{"compound": "fragmentation of gaseous C₂F₅CH₂OH into C₂F₅ and CH₂OH⁻ upon electron capture", "system": "parent molecule: 2,2,3,3,3-pentafluoro-1-propanol", "method": "ωB97M-V//ωB97X-D3(BJ)", "remark": "not checked against measurements", "0 K thermochemical threshold energy [eV]": 4.17}
{"compound": "gas-phase dissociative ionization e⁻ + Fe(CO)3(SMe2) → Fe(CO)3 + Me2S⁺ + 2 e⁻", "method": "ωB97M-V//ωB97X-D3(BJ)", "remark": "not checked against measurements; a ground state's spin is unsure", "0 K thermochemical threshold energy [eV]": 9.77}
{"compound": "gas-phase dissociative ionization e⁻ + TiCl2(NMe2) → TiCl(NMe2)⁺ + Cl + 2 e⁻", "method": "ωB97M-V//ωB97X-D3(BJ)", "remark": "not checked against measurements", "0 K thermochemical threshold energy [eV]": 11.56}
{"compound": "H⁻ formation from gaseous MgHCl by electron-induced ion-pair dissociation, leaving MgCl⁺", "method": "r2SCAN-D4//ωB97X-D3(BJ)", "remark": "not checked against measurements", "0 K thermochemical threshold energy [eV]": 9.92}
{"compound": "gas-phase ion-pair formation e⁻ + AsH2Ph → AsHPh⁺ + H⁻ + e⁻", "method": "CCSD(T)//ωB97X-D3(BJ)", "remark": "not checked against measurements", "0 K thermochemical threshold energy [eV]": 9.86}
{"compound": "dissociative attachment process e + HfCl₄(PH₃) → Cl⁻ + HfCl₃(PH₃) in the gas phase", "method": "PBE0-D3(BJ)//ωB97X-D3(BJ)", "remark": "not checked against measurements", "0 K thermochemical threshold energy [eV]": 1.49}
{"compound": "gas-phase dissociative ionization e⁻ + AlMe(vinyl) → Al(vinyl)⁺ + CH3 + 2 e⁻", "method": "PBE0-D3(BJ)//ωB97X-D3(BJ)", "remark": "not checked against measurements", "0 K thermochemical threshold energy [eV]": 9.65}
{"compound": "dissociative electron capture by SbI yielding Sb⁻ + I in the gas phase", "method": "ωB97M-V//ωB97X-D3(BJ)", "remark": "not checked against measurements", "0 K thermochemical threshold energy [eV]": 0.94}